Computed values

Measurements on bulk HgSe (F-43m) find a band gap of 0.0 eV (zero-gap material). The (110) surface plane of zinc-blende mercuric selenide (F$\bar{4}$3m) (19.9 Å slab) was studied in PBE (remark: doubtful: the gap is so narrow that the bands may be crossed or inverted), where its calculated smallest direct gap equals 0.036 eV.